DFT results

Pd5NiGeSi2 in Amm2 by PBE → formation energy -0.58 eV/atom